## BaYCuTe3 (P21/m)
r2SCAN+rVV10 results
centre of gravity of the occupied Te 5s states with respect to the top of the valence band: -11.04 eV
per-atom electron population of the occupied Te(5p) states: 4.9
centre of gravity of the occupied Te 5p states with respect to the top of the valence band: -2.67 eV

## MnInTiTe3 (P21/m)
r2SCAN+rVV10 results
centre of gravity of the occupied Ti 3d states with respect to the top of the valence band: -1.81 eV
per-atom electron population of the occupied Te(5s) states: 1.8
centre of gravity of the occupied Te 5s states with respect to the top of the valence band: -11.38 eV
per-atom electron population of the occupied Te(5p) states: 4.6
centre of gravity of the occupied Te 5p states with respect to the top of the valence band: -2.95 eV

## Na5AsS4Cl2 (Amm2)
r2SCAN+rVV10 results
centre of gravity of the occupied Cl 3p states with respect to the top of the valence band: -2.39 eV

## LiCrSnS4 (Imma)
DFT (r2SCAN) results
centre of gravity of the occupied S 3p states with respect to the top of the valence band: -2.19 eV

## Rb4Ga2S5 (P-1)
r2SCAN+rVV10 results
centre of gravity of the occupied S 3p states with respect to the top of the valence band: -1.33 eV

## LiZn2InS4 (I-42m)
DFT (r2SCAN) results
centre of gravity of the occupied S 3p states with respect to the top of the valence band: -2.06 eV

## BeCdSn2P4 (I-4)
DFT (r2SCAN) results
centre of gravity of the occupied P 3p states with respect to the top of the valence band: -2.81 eV

## GdAsTe (Pnma)
r2SCAN+rVV10 results
centre of gravity of the occupied As 4p states with respect to the top of the valence band: -3.00 eV
per-atom electron population of the occupied Te(5s) states: 1.7
centre of gravity of the occupied Te 5s states with respect to the top of the valence band: -11.16 eV
per-atom electron population of the occupied Te(5p) states: 4.4
centre of gravity of the occupied Te 5p states with respect to the top of the valence band: -2.69 eV

## Rb2Cu2US4 (C2/m)
DFT (r2SCAN) results
centre of gravity of the occupied U 5f states with respect to the top of the valence band: -0.97 eV
per-atom electron population of the occupied S(3p) states: 4.8
centre of gravity of the occupied S 3p states with respect to the top of the valence band: -3.70 eV

## Fe2AsI8 (Cm)
r2SCAN+U+rVV10 results
centre of gravity of the occupied I 5p states with respect to the top of the valence band: -1.81 eV

## AlGeS (R-3m)
r2SCAN+rVV10 results
centre of gravity of the occupied S 3p states with respect to the top of the valence band: -5.20 eV

## K2AcScTe4 (P2/m)
r2SCAN+rVV10 results
centre of gravity of the occupied Ac 5f states with respect to the top of the valence band: -2.24 eV
per-atom electron population of the occupied Te(5s) states: 1.7
centre of gravity of the occupied Te 5s states with respect to the top of the valence band: -9.95 eV
per-atom electron population of the occupied Te(5p) states: 4.8
centre of gravity of the occupied Te 5p states with respect to the top of the valence band: -1.57 eV

## CsTl2AgCl4 (Cmcm)
r2SCAN+rVV10 results
centre of gravity of the occupied Ag 4d states with respect to the top of the valence band: -2.22 eV
per-atom electron population of the occupied Cl(3p) states: 5.6
centre of gravity of the occupied Cl 3p states with respect to the top of the valence band: -2.29 eV

## LiAgGaBr5 (C2/c)
r2SCAN+rVV10 results
centre of gravity of the occupied Br 4p states with respect to the top of the valence band: -1.98 eV

## Cs3LiNp3Se8 (R-3m)
r2SCAN+rVV10 results
centre of gravity of the occupied Se 4p states with respect to the top of the valence band: -1.70 eV

## Rb2NaNpCl6 (P21/c)
r2SCAN+U results
centre of gravity of the occupied Cl 3p states with respect to the top of the valence band: -3.11 eV

## FrSnSe2S (P-1)
r2SCAN+rVV10 results
centre of gravity of the occupied S 3p states with respect to the top of the valence band: -1.99 eV

## GaGeCl (Cmcm)
r2SCAN+rVV10 results
centre of gravity of the occupied Ge 4p states with respect to the top of the valence band: -3.33 eV
per-atom electron population of the occupied Cl(3p) states: 5.3
centre of gravity of the occupied Cl 3p states with respect to the top of the valence band: -4.80 eV

## FeGa2Se4 (P-42m)
DFT (r2SCAN) results
centre of gravity of the occupied Se 4p states with respect to the top of the valence band: -3.17 eV

## BaCuSi2As3 (Pnma)
DFT (r2SCAN) results
centre of gravity of the occupied As 4s states with respect to the top of the valence band: -10.48 eV
per-atom electron population of the occupied As(4p) states: 4.0
centre of gravity of the occupied As 4p states with respect to the top of the valence band: -2.74 eV

## CuInZrTe2S (Cmcm)
DFT (r2SCAN) results
centre of gravity of the occupied S 3p states with respect to the top of the valence band: -4.20 eV

## Tl2HgCl2 (Cmcm)
r2SCAN+rVV10 results
centre of gravity of the occupied Cl 3p states with respect to the top of the valence band: -3.02 eV

## Cs3NaU3S8 (R-3m)
r2SCAN+rVV10 results
centre of gravity of the occupied S 3p states with respect to the top of the valence band: -2.80 eV

## CsNbBr3Cl3 (R3m)
r2SCAN+rVV10 results
centre of gravity of the occupied Cl 3p states with respect to the top of the valence band: -2.19 eV